Simulation summary

Compound & Space group & System & Theory & Surface energy γ [J/m^2] \\
\hline
Ni13Pt11 & P-3m1 & (10-10) surface & r2SCAN & 2.1 \\